1. RbFeF₆ (R3̄m), parallel magnetic moments: r2SCANh largest local spin magnetic moment μ_spin 2.674 Bohr magnetons